DFT results

## the reactant complex of the gas-phase abstraction Ga(CH3)3 + O → Ga(CH2)(CH3)2 + OH, triplet
ωB97X-D3(BJ) results
C-H bond length (bond that breaks during the reaction): 1.09 Å
Mayer bond order for the carbon–hydrogen bond that undergoes cleavage in the reaction: 0.96
O-H internuclear distance for the bond formed in going from reactants to products: 3.09 Å
MBO of the O–H bond that forms in the reaction: 0.00

## hydroxylated α-cristobalite SiO₂(101) (single silanols, 4.9 OH/nm²), band of the Si-O stretch of OH bonded to Si (mixed with the bend of OH bonded to Si; motion of the slab's own bonds; the lower in wavenumber of 2 such; 3 modes per cell) at the reacting site after the step O-MoOCl3* + H → O-MoOCl2* + HCl (earlier: MoOCl4 binds at O-H and loses Cl as HCl), 1.6 nm² cell
DFT-PBEsol results
remark: such values missed their lab check in r2SCAN+rVV10; the product may have lower forms
mean harmonic wavenumber weighted by IR intensity: 885 cm-1

## B3 (zinc blende) GaN with 2.08% of the anion sites substituted by As, stress-free, Ga48N47As cell
DFT (LDA) results
remark: the same calculation in HSE06 missed its lab check
calculated band gap (counting any defect levels): 1.60 eV

## N(CH₃)₃* → CH₃N(CH₂)CH₃* + H* on Al/Cu-terminated θ-CuAl₂(101)
harmonic transition-state theory on rev-vdW-DF2 results
remark: this method missed its lab check on barriers
log10 of the rate constant of the forward reaction in s⁻¹ at 200 °C: -2.4
log10 of the rate constant of the forward reaction in s⁻¹ at 300 °C: 0.2
log10 of the rate constant of the forward reaction in s⁻¹ at 400 °C: 2.1
lg(k_rev/s⁻¹) at 300 °C, site-normalised, unit coverages: 2.9
log10 of the reaction probability per gas-surface collision at 300 °C: -7.9